With BEEF-vdW, we obtain for Nb$_2$MoZn in P4/mmm a formation energy of -0.1 eV/atom.
With PET-OMat-S (machine-learned potential), we obtain for Al$_2$BiAsTe$_4$ in P2/m a formation energy of -0.1 eV/atom.
Calculations on V$_4$SnTe$_8$ in F-43m with SevenNet-l3i5 (machine-learned potential) yield a formation energy of -0.3 eV/atom.
Calculations on Y$_6$InBiO$_2$ in Fm-3m with TPSS yield a formation energy of -1.5 eV/atom.
With MACE-MPA-0 (machine-learned potential), we obtain for KIn$_3$Br$_4$ in Cmmm a formation energy of -1.1 eV/atom.
Calculations on AgGa$_2$PTe$_2$ in I-4m2 with r2SCAN yield a formation energy of -0.3 eV/atom.
With SCAN, we obtain for RhSn in P213 (remark: doubtful: it includes the strain energy of another functional's geometry) a formation energy of -0.5 eV/atom.
With PBEsol, we obtain for In4Al2PAs5 in P3m1 a formation energy of -0.3 eV/atom.